Simulation summary

PBEsol predicts that Ga2LuAlS6 (space group No. 146) has an elastic Debye temperature θ_D of 314.3 K.